compound	symmetry	theory	remark	calculated band gap [eV]
tetragonal Tl₂Ag₂TiTe₄	P4₂/mcm	r2SCAN meta-GGA	-	0.62
Sn13Ge4	Fd-3m	HSE06 hybrid DFT	-	0.91
trigonal CoGa₅(BO₃)₆	P321	HSE06 hybrid DFT	-	3.87
triclinic Dy₄Sn₃O₁₂	P1̄	HSE06 hybrid DFT	4f levels left out	4.38
Ru3BiSb5	Pc	HSE06 hybrid DFT	-	0.42
Ca4Al6O12(O2)	R3m	HSE06 hybrid DFT	-	5.18
orthorhombic BeSiN2	Pna21	GW (G0W0 from r2SCAN)	-	7.42
trigonal Ga₂Al₄O₉	P3c1	HSE06 hybrid DFT	-	6.54